When NiSi(111)/As₂Te₃(001) is calculated with r2SCAN+rVV10 (remark: this method failed a lab check: work of separation), the interface separation energy is 1.64 J m-2.